Computed values

When YMgPd4Al2 [R-3m] is calculated with r2SCAN, the mean Bader basin volume (Y) is 15.0 Å³, the mean Bader basin volume (Mg) is 5.0 Å³, the mean Bader basin volume (Pd) is 24.1 Å³ and the mean Bader basin volume (Al) is 9.1 Å³.

We ran r2SCAN on tetragonal Au3RhMg4 [P4/mmm, no. 123] and found that its unscreened plasma energy of free electrons is 6.58 eV, its least unscreened plasma energy over polarisations is 6.30 eV, its plasmonic quality −ε1/ε2 at 633 nm is 1.5, its sunlight absorbed by an opaque piece is 21 %, its daylight through a 10 nm film is 26 % and its width of hyperbolic range is 0.00 eV.